At the r2SCAN+U level, MnGeO3 (manganese metagermanate) in Fddd, No. 70 shows a calculated density of 5.33 g/cc. Experimentally, MnGeO3 (orthopyroxene, Pbca) has a density of 4.777 g/cm³ (calculated from lattice constants, X-ray diffraction).
According to r2SCAN, Ca2Sr3Si5 in Cmcm, No. 63 has a calculated density of 3.08 g/cc, a decomposition energy (negative if stable) of 11 meV per atom, an E_coh per atom of 3.85 eV per atom and a density of states at the Fermi level of 0.31 per eV per atom.
According to PBEsol, ZnPt3BaSi4 in Cmcm, No. 63 has a calculated density of 9.41 g/cc and a density of states at the Fermi level of 0.29 per eV per atom.
According to r2SCAN+U, CrCo2LiO4 in P2/m, No. 10 has a calculated density of 5.50 g/cc and a decomposition energy (negative if stable) of 56 meV per atom.